DFT results

trigonal CoIr2 [P-3m1, no. 164] by DFT (PBE) => mean atomic volume 13.5 A^3/atom
monoclinic Pb8Cd2S5Te5 [Cm, no. 8], uniaxial strain ∥ [100]: -1% by r2SCAN meta-GGA => calculated energy band gap 1.03 eV
rhombohedral FePO3 [R3m, no. 160], under biaxial strain of -1.5% in the (0001) plane by LAK => max. atomic spin moment m_s 4.061 μ_B
galena (lead monosulfide) [Fm-3m, no. 225], uniaxial strain ∥ [001]: +1.5% by DFT-LDA (remark: doubtful: the gap is so narrow that the bands may be crossed or inverted) => calculated energy band gap 0.08 eV; vs experimental value: unstrained PbS (Fm-3m): band gap 0.41 eV (bulk)
TaWMoN3 [P-6] by DFT (PBEsol) => density of electronic states g(E) within roughly 0.2 eV on either side of the Fermi level 0.579 states/eV per atom
InCuH2O2 [C2], at 4 GPa by DFT (PBEsol) => density of electronic states g(E) within roughly 0.2 eV on either side of the Fermi level 0.057 states/eV per atom
rhombohedral CdBeSSe [R3m, no. 160] by HSE06 hybrid DFT => calculated direct gap E_g,dir 2.114 eV
monoclinic SiGe3O8 [C2, no. 5], uniaxial strain ∥ [010]: -2% by DFT (PBE) => electron effective mass 0.50 m₀